First-principles data

compound & system & functional & mean bond length from Al to the ligand's phenolic O [Å] & average Al–O$_w$ bond distance [Å] & total number of HBs donated to the outer solvating waters & count of accepted hydrogen bonds from outer-sphere water \\
\hline
Al(C$_6$H$_5$O)(H$_2$O)$_5$²⁺ (aq) & octahedral, singlet, ligand bound by 1 phenolic O; ligand, in any protonation state: phenolate & B3LYP-D4/C-PCM with 12 explicit outer waters & 1.830 & 1.924 & 8 & 1 \\